First-principles data

[PBEsol on HSE06 geometries] low quartz (SiO2), pair made of the H interstitial and N replacing O (H_i–N_O), charge +1, spin 1/2, about C1 symmetry, nucleus: N with 1 H at 1.03 Å and 2 Si at 1.80 to 1.81 Å, part of the defect and with the most spin: isotropic hyperfine parameter A_iso of ¹⁴N = 18.9 MHz, nitrogen-14 anisotropic hyperfine parameter (A∥ − a)/2 = 34.0 MHz, ¹⁴N nuclear quadrupole coupling constant = 2.71 MHz, Voronoi atomic spin population ρ = 0.663 electrons
[r²SCAN] Rh (#225), unsupported (110) film with a thickness of 1.35 nm, made, 10 atomic layers, 300 K, current along [1-10] (remark: not checked against measurements; magnetic here, unlike the bulk, perhaps spuriously; functionals differ widely on its moments): width-normalized ballistic conductance at ΔEF = -0.2 eV = 28.5 G₀/nm, width-normalized ballistic conductance at ΔEF = -0.1 eV = 27.6 G₀/nm, width-normalized ballistic conductance at ΔEF = +0.1 eV = 25.0 G₀/nm, width-normalized ballistic conductance at ΔEF = +0.2 eV = 25.2 G₀/nm
[PBE0-D3(BJ)] gaseous WCl5(NH3): shortest W-Cl bond in the coordination sphere of the central atom = 2.243 Å, largest W-Cl separation between central W and a ligand Cl = 2.319 Å, W-L bond length (L bound through N) = 2.258 Å, IAO net atomic charge on the central tungsten atom = 1.29 e, QTAIM atomic charge q(W) at the central atom = 2.38 e
[HSE06 (partly with r2SCAN force constants) + T-matrix and Boltzmann transport] GaAs, O replacing As (OAs), charge -1, O relaxed off the site, no free-carrier scattering, 1e20 defects/cm³ (remark: the same calculation in r2SCAN missed its lab check on dopants that give free carriers; the defect's scattering is probably a little low; from a small supercell, whose images affect the defect strongly): reduction in lattice thermal conductivity at 300 K = 67 %, 1/κ_defective − 1/κ_pristine at 300 K = 43 m K/kW
[PBEsol] hydrogen-covered (100) face of Si0.5Ge0.5 (2×1 phase, one H bound to each dimer atom), band of the Si-H stretch of SiH bonded to three Ge (mixed with the Si-H stretch of SiH bonded to two Ge and Si; one mode per cell), 1.2 nm² cell (remark: not checked against measurements; one random arrangement of the alloy; rough, from few k-points): in-plane infrared intensity Ix + Iy per cell = 0.2 km/mol
[HSE06 on r2SCAN geometries] In2O3:Cl (Ia-3, [Cl] = 9.5×10²⁰ cm⁻³, 2.08% of O sites), periodic array of neutral dopants, at the undoped r2SCAN lattice, no spin-orbit coupling (remark: not checked against measurements): EF − EC (undoped host with the same number of electrons in jellium) = 1.230 eV
[harmonic transition-state theory on r2SCAN+rVV10//rev-vdW-DF2] SiCl2CH3* decomposition to CH3* + SiCl2* on an Si-terminated PtSi(011) slab with axes labelled so that b < a < c (remark: the same calculation in rev-vdW-DF2 missed its lab check on barriers): log10 kf(200 °C) in s⁻¹ = -2.2, log10 kf(300 °C) in s⁻¹ = 0.4, log10 kf(400 °C) in s⁻¹ = 2.2, log10(k_rev/s⁻¹) at 300 °C, per site at unit coverages = -1.9
[PBEsol on rescaled r2SCAN geometries] W (#229), unsupported (110) film with a thickness of 0.67 nm, made, 3 atomic layers, with 7 H atoms/nm² adsorbed in an ordered layer on the top face: DOS at EF per conductor atom = 0.777 states/(eV atom)
[PBE0-D3(BJ)] gaseous Sn(iPr-amd)2, iPr-amd: N,N'-diisopropylacetamidinato: shortest Sn-N bond in the coordination sphere of the central atom = 2.196 Å, largest Sn-N separation between central Sn and a ligand N = 2.402 Å, IAO net atomic charge on the central tin atom = 0.68 e, QTAIM atomic charge q(Sn) at the central atom = 1.23 e
[r2SCAN + T-matrix and Boltzmann transport] 4H-SiC (#186), Li replacing C (LiC), 4H polytype, quasi-cubic (k) C site, charge -1, Li relaxed off the site, like an interstitial beside a vacancy, no free-carrier scattering, 1e20 defects/cm³, averaged over directions (remark: this method missed its lab check on dopants that give free carriers; the defect's scattering is probably a little low): LTC at 300 K with a 20 nm boundary MFP = 21.1 W m-1 K-1, LTC at 300 K with a 100 nm boundary MFP = 42.4 W m-1 K-1, LTC at 300 K with a 1000 nm boundary MFP = 87.6 W m-1 K-1
[r2SCAN+rVV10] vacancy-compensated Sc-doped Pca2₁ Hf0.5Zr0.5O2, Sc on 6.25% of cation sites and vacancies on 1.56% of O sites, (111) film at -1% biaxial strain, one quasi-random Hf15Zr15Sc2O63 cell, single domain, axis 1 the long one and 3 along the polarization as counted from fluorite (remark: not checked against measurements): elastic constant C11 = 404 GPa, elastic constant C22 = 401 GPa, elastic constant C33 = 398 GPa, elastic constant C23 = 137 GPa, elastic constant C13 = 128 GPa, elastic constant C12 = 167 GPa
[r2SCAN+rVV10] Si32C16O48H32 model of organosilicate glass (SiCOH) in which one bridge in four is CH2, reaction Si-O + H2 → Si-H + H-O of one molecule with one Si-O bond, at one 1.63 Å bond picked as typical, with the attacked Si bonded to 4 O, and the leaving O to 2 Si at an angle of 144° to the bond, in the product (remark: the glass is a bond-switching model): Si–O distance (attacked atom to leaving atom) = 3.15 Å, d(Si–H) between the attacked atom and the attacking atom from the molecule = 1.45 Å, distance d(H–H) between the molecule's attacking atom and the atom being transferred = 2.28 Å, interatomic distance between the departing O and the migrating H = 0.97 Å
[r²SCAN] amorphous mixed oxide of indium, gallium and zinc in the atomic proportions 1:1:2, O atom (neighbours Zn at 1.83 Å (which has 3 O), Zn at 1.92 Å (4 O), In at 2.10 Å (4 O); 3.96 Å from the defect) at an O vacancy holding one H (charge -1; as H on metal; the missing O was bonded to 3 In and 1 Zn; nearest metals Zn at 1.9 Å, In at 2.2 Å, In at 2.6 Å, In at 3.1 Å and Zn at 3.7 Å) (remark: such values missed their lab check; a learned potential made the glass; metals trap two of the electrons, and in HSE06 such forms are almost never as stable as charge +1; includes a lasting rearrangement of the glass): C_Q (e²qQ/h) of ¹⁷O = 4.14 MHz, EFG tensor asymmetry = 0.23
[r2SCAN-D4//ωB97X-D3(BJ)] gas-phase ion-pair formation e⁻ + IrCp(CO)(NH3) → IrCp(CO)⁻ + NH3⁺ + e⁻ (remark: not checked against measurements): reaction threshold energy from thermochemistry at 0 K = 9.75 eV
[transition-state theory on r2SCAN+rVV10 (no better than guessing on published processes)] bare TiN(100) versus amorphous SiO2 with 4.1 OH per nm², initial uptake of RuO4 after the inhibitor pyrrole (100 Pa; a layer with a one-molecule gap in each cell wherever it stays), precursor at 10 Pa (remark: this method missed its lab check on sticking probabilities; first steps on ideal surfaces, not a film's selectivity; one patch of a glass that a learned potential made; the limits are for a further step that takes 1 s or no time; the slab has a lower form; this approach missed its lab check on selectivity; uptake on SiO2 is rough; uptake on TiN(100) may be too high): lower bound on log₁₀(r_TiN(100)/r_SiO2) at 150 °C = 11.3, lower bound on log₁₀(r_TiN(100)/r_SiO2) at 250 °C = 10.0, lower bound on log₁₀(r_TiN(100)/r_SiO2) at 350 °C = 9.1, log10 of the TiN(100)/SiO2 uptake rate ratio, upper limit, at 150 °C = 23.4, log10 of the TiN(100)/SiO2 uptake rate ratio, upper limit, at 250 °C = 22.0, log10 of the TiN(100)/SiO2 uptake rate ratio, upper limit, at 350 °C = 21.1
[ωB97M-V//ωB97X-D3(BJ)] gaseous PH(tBu), name: (tert-butyl)hydridophosphorus (remark: not checked against measurements): vertical ionization energy = 8.41 eV, adiabatic ionisation energy to the rearranged cation = 6.68 eV, vertical electron affinity = 1.01 eV, adiabatic electron affinity (AEA) = 1.10 eV, vertical photodetachment energy of the anion = 1.12 eV
[rev-vdW-DF2] reaction MoH2(cyclo[CCHCHCHCH])(Cp)* → MoH2(Cp)* + cyclo[CCHCHCHCH]* on Mo(111) (remark: this method puts whole depositions too far uphill): energy of reaction with all species adsorbed separately = -0.23 eV
[r2SCAN+rVV10+SOC] Zr_W with adjacent adsorbed H in monolayer 2H-WS2 without substrate (remark: the same atoms are lower as another defect; such values missed their lab check): (0/1-) level relative to the valence band maximum = 0.53 eV, (0/1-) level's depth below the conduction band minimum = 1.18 eV, ε(0/-1) − E_vac = -5.19 eV
[HSE06 (relaxed in HSE06)] (O2)_i in a-InGaZnO4, at a site beside a void where it rests at charge 0 as a triplet O2 molecule, with O bonded to no metal, and O bonded to no metal (remark: a learned potential made the glass; not checked against measurements, and a related check on crystals missed; one site in one model): correlation energy U = 0.92 eV
[optB86b-vdW on r2SCAN geometries] NiAl (#221), Ag diffusion via vacancies, on Al's site, paired with a vacancy of Al (remark: not checked against measurements): binding energy of the solute–vacancy pair (positive values mean binding) = 0.23 eV
[r2SCAN+rVV10//rev-vdW-DF2] cyclo[CH(SiH)CHCHCHCH]* decomposition to adsorbed cyclopentadienyl and SiH* over Si-terminated tetragonal MoSi2(112) (remark: the same calculation in rev-vdW-DF2 missed its lab check; the surface itself rearranges; the saddle has no imaginary mode on a rigid slab): activation energy (Ea) relative to the adsorbed reactant state = 0.67 eV
[r2SCAN+rVV10] Si(100)(2×1) with two Cl atoms per dimer (one on each Si), etch step Cl2(g) → Cl (on the site's neighbour Si) + Cl (on the site's own Si), with the surface's Si-Si parted (the first reaction of Cl2 near the Si-O back bond of (*O)(*Si)(*SiCl)SiCl; O inserted in one of its back bonds), 1.18 nm² cell: scissile Cl–Cl bond length in the transition-state geometry = 2.14 Å
[r2SCAN+rVV10] AlCl3 on AlN(0001) with 0.75 F per top Al atom, coverage 1.00 per nm², intact (remark: not checked against measurements; partly dissociated, with a bond stretched by over 18%; the slab has an unscreened polarization field; at best metastable, as a reacted form is lower in r2SCAN+rVV10; a bond of the surface opens): Ead referenced to 0.5 Al2Cl6 = -3.07 eV
[r²SCAN] α-quartz GeO2 (#152), Cu interstitial (Cu_i), in the lowest form on its migration path (remark: not checked against measurements): lowest principal value of the defect elastic dipole, q = +1, Fermi energy at the valence-band maximum (expansion positive) = 1.0 eV, P2 (principal elastic dipole components ordered P1 ≤ P2 ≤ P3, positive = expansive), q = +1, EF = E_VBM = 2.4 eV, maximum eigenvalue of the elastic dipole tensor Pij for q = +1 and EF = E_VBM (positive = expansive) = 3.9 eV